DFT results

monoclinic Cd1 Li1 Na1 O2 [C2/m, No. 12] (biaxial ε∥ = +1.5%, (001) plane) was studied in MACE-MPA-0 (machine-learned potential), where its strain energy per atom equals 2.305 meV/atom and its average in-plane stress (tensile positive) equals 1.755 GPa.
tetragonal Cu2 P4 Sr1 [I4/mmm, No. 139] was studied in r2SCAN, where its ΔEf equals -0.46 eV per atom.